Computed values

The reaction PH3(g) → PH2* + H* (dissociative adsorption) at two neighbouring rebonded atoms at a step's foot (bare Si and bare Si) on clean vicinal Si(001)-2×1 with rebonded SB steps (4.73 nm² surface cell) was studied in transition-state theory on rev-vdW-DF2//r2SCAN+rVV10 (remark: r2SCAN+rVV10 missed its lab check on barriers; other bonds change too; the steps were kept buckled, though a level form with spins is lower in some methods), where its common logarithm of the rate constant in s⁻¹ for the adsorbed reactant to cross the barrier at 400 °C equals 11.2, its common logarithm of the rate constant in s⁻¹ for the adsorbed reactant to cross the barrier at 600 °C equals 11.5, its common logarithm of the rate constant in s⁻¹ for the adsorbed reactant to cross the barrier at 800 °C equals 11.6 and its common logarithm of the rate constant in s⁻¹ for the adsorbed reactant to cross the barrier at 1000 °C equals 11.8.